PBE run on VF2Cl in #123, +1.5% equibiaxial strain in (110), other strain components zero finished: density of states within about 0.2 eV of the Fermi level = 0.887 states/eV per atom, mean Fermi velocity = 1.590 10⁵ m/s, spin polarisation near the Fermi level = 100 %, largest spin moment on one atom = 1.815 μB, mean in-plane stress, positive in tension = 2.571 GPa
PBE run on La2RuAlO6 in #225 finished: density of states within about 0.2 eV of the Fermi level = 0.422 states/eV per atom
PBEsol run on Ba2TaSnO6 in P4/mmm, +1.2% biaxial strain in the (100) plane finished: density of states within about 0.2 eV of the Fermi level = 0.097 states/eV per atom, energy relative to the unstrained cell = 3.449 meV/atom, mean in-plane stress, positive in tension = 3.397 GPa
LDA run on LuCoGa5 in P4/mmm finished: density of states within about 0.2 eV of the Fermi level = 0.257 states/eV per atom